## RbCoO2 [P21/c]
r2SCAN+U results
maximum local magnetic moment: 2.70 Bohr magnetons
saturation magnetisation μ_0M_s: 0.00 T
energy gain of the FM state over the most stable alternative spin configuration: -180 meV per magnetic atom